MACE-MPA-0 (machine-learned potential) gives TaRh2Al3 [P4mm] a formation energy of -0.7 eV/atom.
DFT-HSE06 predicts that Sr3MgCo2O6 [C2] (remark: not the ground state) has a m_e* of 0.51 m_0.
r2SCAN+D3(BJ) gives AuPS2 [Cm] an atomic volume of 22 Å³/atom.
DFT-HSE06 gives Ca2PtAuN [P4/mmm] (with the lattice vectors of Ca2NiAuN) a density of states N(E) averaged over approximately E_F ± 0.2 eV of 0.251 states/eV per atom.
DFT-HSE06 gives SrPbHgO2ICl [Cm] an atomic volume of 25 Å³/atom.
DFT-r2SCAN predicts that In5Ga2P7 [I-4m2] has a hole effective mass (harmonic mean over directions) of 0.188 m_0.
DFT-r2SCAN gives Cs2SiCl4Br2 [I4/mmm] a lowest optical phonon frequency at Γ (imaginary shown as negative) of 45.03 cm^-1.
DFT-r2SCAN predicts that AgKH2 [R3m] has a lowest optical phonon frequency at Γ (imaginary shown as negative) of -505.4 cm^-1, a ⟨ε_∞⟩ of 5.168 and a directionally averaged long-wavelength refractive index of 2.273.
DFT (LDA) predicts that BaMgTeSe [Pm] has an atomic volume of 29 Å³/atom.
r2SCANh gives NaAlS2 [C2] (with the lattice vectors of NaAlSe2) a computed energy gap of 4.3 eV.
DFT-HSE06 gives KAuH3 [I4/mmm] an atomic volume of 15 Å³/atom.
SevenNet-l3i5 (machine-learned potential) predicts that YInSe2 [R3m] has an atomic volume of 30 Å³/atom.
DFT-PBEsol gives SrCdSi [P6_3/mmc] a computed energy gap of 0.0 eV.
RPA@r2SCAN predicts that MoNi2 [P6/mmm] has a formation energy of 0.0 eV/atom.
PET-OMat-S (machine-learned potential) predicts that NbCoNiSi2 [I-4m2] has a formation energy of -0.6 eV/atom.
DFT-HSE06 predicts that CuAgZnSiSTe3 [P1] (under biaxial strain of -1.6% in the (001) plane) has a maximum distance from Ag to its first-shell neighbors of 2.762 angstrom and a strain component in the direction normal to (001) of 1.896 %.